DFT results

ZrSn2S6, atomically thin sheet; PBEsol; harmonic mean of the directional hole effective masses: 0.330 m_e
K6O2BrI (P4/mmm); PBE; harmonic mean of the directional hole effective masses: 1.281 m_e; shear modulus (VRH average): 12.64 GPa; polycrystalline Young's modulus (Hill): 31.01 GPa; elastic stiffness constant C11: 39.46 GPa; elastic stiffness constant C12: 8.86 GPa
Rb2GeSe3 (C2/m), under biaxial strain of +3% in the (001) plane, other dimensions fixed; LDA (remark: doubtful); harmonic mean of the directional hole effective masses: 1.919 m_e
MgCd3Zn3Se7 (R3m); LDA; harmonic mean of the directional hole effective masses: 0.238 m_e
InGaAl2Sb4 (Cm); r2SCAN; harmonic mean of the directional hole effective masses: 0.133 m_e
KInP2S7 (C2), biaxially strained by -2.25% in the (001) plane; PBEsol; harmonic mean of the directional hole effective masses: 0.751 m_e; strain-induced change in total energy: 3.450 meV/atom; average in-plane stress (tensile positive): -1.316 GPa
scandium aluminate (C2/m); r2SCAN (remark: doubtful); harmonic mean of the directional hole effective masses: 2.397 m_e
lead hafnate (Pm-3m), lattice fixed to that of PbTiO3; r2SCAN; harmonic mean of the directional hole effective masses: 0.418 m_e
Zn6S5Se (P3m1); PBEsol+D3; harmonic mean of the directional hole effective masses: 0.416 m_e
ordered CdTe0.25S0.75 (P-43m), +2.4% [111] uniaxial strain; LDA; harmonic mean of the directional hole effective masses: 0.165 m_e; strain-induced change in total energy: 3.083 meV/atom; σ_uniaxial (tensile > 0): 1.588 GPa
B3AlIn2N6 (P31m); PBEsol; harmonic mean of the directional hole effective masses: 0.641 m_e
RbAgCl2 (P-3m1); r2SCAN; harmonic mean of the directional hole effective masses: 1.659 m_e
HfSSe, sheet; GLLB-SC; harmonic mean of the directional hole effective masses: 0.256 m_e
LiAg3O2 (Ibam), +1.12% [010]/[001] shear strain; PBE; harmonic mean of the directional hole effective masses: 0.514 m_e
cubic potassium antimonide; PBE (remark: doubtful); harmonic mean of the directional hole effective masses: 0.366 m_e
ScB2N3 (C2/m); LDA (remark: doubtful: the cells may differ in a second way, such as a distortion that only some of them made, so their differences needn't come from the stated change); harmonic mean of the directional hole effective masses: 1.997 m_e
Hg2MgZn3Se6 (Cc); PBE; harmonic mean of the directional hole effective masses: 0.169 m_e
CdHfBr6 (R3); PBE+D3(BJ) (remark: doubtful); harmonic mean of the directional hole effective masses: 1.393 m_e
In2BiSe4 (P4/nnc); LDA; harmonic mean of the directional hole effective masses: 0.565 m_e
KLaHfTiO6 (F-43m), under 2 GPa; r2SCAN (remark: doubtful); harmonic mean of the directional hole effective masses: 1.301 m_e
InGaAl2O6 (Cm), +1% uniaxial strain along [100]; RPBE (remark: doubtful); harmonic mean of the directional hole effective masses: 3.425 m_e
WCrO6 (P21/m), +1% biaxial strain in the (001) plane; LDA; harmonic mean of the directional hole effective masses: 1.760 m_e
In2Al2PAs3 (R3m); LDA; harmonic mean of the directional hole effective masses: 0.152 m_e
LiBiO3 (R-3c), at 2.5 GPa; PBEsol (remark: doubtful); harmonic mean of the directional hole effective masses: 2.490 m_e
Zr2GeSiO8 (I-4); LDA (remark: doubtful); harmonic mean of the directional hole effective masses: 1.469 m_e
silicon dioxide (P6322); PBE+D3 (remark: doubtful); harmonic mean of the directional hole effective masses: 1.706 m_e
HfGeSi2O8 (I-4m2); mBJ; harmonic mean of the directional hole effective masses: 2.672 m_e
yttrium orthoaluminate (R32); PBEsol (remark: doubtful); harmonic mean of the directional hole effective masses: 1.675 m_e
ScLuO3 (P3m1); PBE; harmonic mean of the directional hole effective masses: 0.820 m_e
Li4Br3Cl (Pm-3m), +2.25% shear strain between [001] and [110]; PBE (remark: doubtful); harmonic mean of the directional hole effective masses: 0.969 m_e
Pb5ZnS5Se (P2); LDA (remark: doubtful); harmonic mean of the directional hole effective masses: 0.360 m_e
NaLiTaNbO6 (R3); PBE; harmonic mean of the directional hole effective masses: 2.954 m_e